DFT results

MgInCrO4 (magnesium indium chromium oxide) (P4_122, no. 91) (T = 600 K) was studied in r2SCAN+U, where its cubic forces at classical thermal displacements percent of harmonic equals 22, its four phonon percent of heat carrying phonons scattering equals 6 and its tunnelling percent of conductivity equals 7.
Within r2SCAN, PdF3 (palladium fluoride) (P321, no. 150) (T = 300 K) is found to have a cubic forces at classical thermal displacements percent of harmonic of 22, a four phonon percent of heat carrying phonons scattering of 16 and a tunnelling percent of conductivity of 26.